DFT results

| Crystal | Space group | Method | Calculated energy band gap [eV] |
|---|---|---|---|
| orthorhombic NH4PbBr3 | Pnma | HSE06 | 3.5 |
| LaV3O9 | P21/m | HSE06 | 4.3 |